O vacancy with added F near the Al2SiO5/GaN(0001) interface, a-Al2SiO5/GaN(0001) Ga-face, interface 1, 0.8 Å into the a-Al2SiO5 by HSE06 (remark: one site in one model; not checked against measurements) => binding energy (positive if bound) relative to interstitial F 2.7 Å into the amorphous Al2SiO5 (Fermi level at the CBM of GaN) 0.75 eV